Calculations on ScSe (space group P63/mmc) with r2SCAN yield a scandium 3d occupation number per atom of 2.0, a centroid of the occupied Sc 3d PDOS (EF = 0) of -3.03 eV, a selenium 4p occupation number per atom of 4.7 and a centroid of the occupied Se 4p PDOS (EF = 0) of -5.10 eV.
With r2SCAN, we obtain for VMn2As4 (space group C2/m) an arsenic 4p occupation number per atom of 3.7 and a centroid of the occupied As 4p PDOS (EF = 0) of -3.23 eV.
Calculations on SrLaMnSnO6 (space group P1) with r2SCAN+U yield a tin 5s occupation number per atom of 0.6, a centroid of the occupied Sn 5s PDOS (E_VBM = 0) of -7.70 eV, a tin 5p occupation number per atom of 0.9, a centroid of the occupied Sn 5p PDOS (E_VBM = 0) of -5.04 eV, an oxygen 2p occupation number per atom of 5.1 and a centroid of the occupied O 2p PDOS (E_VBM = 0) of -3.18 eV.
With r2SCAN, we obtain for Ge2 Ru2 Th1 (space group I4/mmm) a thorium 6d occupation number per atom of 2.6, a centroid of the occupied Th 6d PDOS (EF = 0) of -2.83 eV, a thorium 5f occupation number per atom of 0.5, a centroid of the occupied Th 5f PDOS (EF = 0) of -1.93 eV, a ruthenium 4d occupation number per atom of 7.4 and a centroid of the occupied Ru 4d PDOS (EF = 0) of -2.43 eV.
Calculations on Ti2AuB2 (space group Cmmm) with r2SCAN yield a titanium 3d occupation number per atom of 2.9, a centroid of the occupied Ti 3d PDOS (EF = 0) of -2.37 eV, a gold 5d occupation number per atom of 9.5, a centroid of the occupied Au 5d PDOS (EF = 0) of -5.50 eV, a boron 2p occupation number per atom of 2.7 and a centroid of the occupied B 2p PDOS (EF = 0) of -4.44 eV.
Calculations on Ga2 Pd3 Sr2 (space group C2/m) with r2SCAN yield a palladium 4d occupation number per atom of 9.4, a centroid of the occupied Pd 4d PDOS (EF = 0) of -3.00 eV, a gallium 4s occupation number per atom of 1.4, a centroid of the occupied Ga 4s PDOS (EF = 0) of -6.32 eV, a gallium 4p occupation number per atom of 2.4 and a centroid of the occupied Ga 4p PDOS (EF = 0) of -2.49 eV.
Calculations on Cs1 O7 Sb1 Zn4 (space group P6_3mc) with r2SCAN yield a cesium 5p occupation number per atom of 5.9, a centroid of the occupied Cs 5p PDOS (E_VBM = 0) of -5.95 eV, a zinc 3d occupation number per atom of 9.9, a centroid of the occupied Zn 3d PDOS (E_VBM = 0) of -4.44 eV, an antimony 5s occupation number per atom of 0.7 and a centroid of the occupied Sb 5s PDOS (E_VBM = 0) of -8.24 eV.
With r2SCAN, we obtain for Al1 Ni3 Pt4 (space group I4/mmm) a nickel 3d occupation number per atom of 8.7, a centroid of the occupied Ni 3d PDOS (EF = 0) of -2.00 eV, a platinum 5d occupation number per atom of 9.0, a centroid of the occupied Pt 5d PDOS (EF = 0) of -3.83 eV, an aluminum 3p occupation number per atom of 2.3 and a centroid of the occupied Al 3p PDOS (EF = 0) of -4.91 eV.
Calculations on Li6 Mn5 O10 (space group Cm) with r2SCAN+U yield a manganese 3d occupation number per atom of 5.0, a centroid of the occupied Mn 3d PDOS (E_VBM = 0) of -4.23 eV, an oxygen 2p occupation number per atom of 5.2 and a centroid of the occupied O 2p PDOS (E_VBM = 0) of -4.17 eV.
With r2SCAN, we obtain for Ga2 Sn1 Sr1 Zn1 (space group Imm2) a zinc 3d occupation number per atom of 9.9, a centroid of the occupied Zn 3d PDOS (EF = 0) of -7.87 eV, a gallium 4s occupation number per atom of 1.4, a centroid of the occupied Ga 4s PDOS (EF = 0) of -6.20 eV, a gallium 4p occupation number per atom of 2.5 and a centroid of the occupied Ga 4p PDOS (EF = 0) of -3.22 eV.
With r2SCAN, we obtain for Lu2Cr2C3 (space group C2/m) a lutetium 5d occupation number per atom of 2.1, a lutetium 4f occupation number per atom of 14, a centroid of the occupied Lu 4f PDOS (EF = 0) of -4.43 eV, a chromium 3d occupation number per atom of 5.0, a centroid of the occupied Cr 3d PDOS (EF = 0) of -2.82 eV and a carbon 2p occupation number per atom of 3.2.
Calculations on Fe1 Nb1 (space group Pm-3m) with r2SCAN yield a niobium 4d occupation number per atom of 4.3, a centroid of the occupied Nb 4d PDOS (EF = 0) of -2.57 eV, an iron 3d occupation number per atom of 6.8 and a centroid of the occupied Fe 3d PDOS (EF = 0) of -2.18 eV.